| Formula | Space group | System | Theory | Minimum F-B distance [angstrom] | Minimum F-Hf distance [angstrom] | Distance from F to the nearest ideal Hf lattice site (vacant) [angstrom] |
|---|---|---|---|---|---|---|
| HfB2 | P6/mmm | F trapped at a vacancy of Hf, F next to 6 B and 2 Hf | r2SCAN | 2.08 | 2.19 | 1.10 |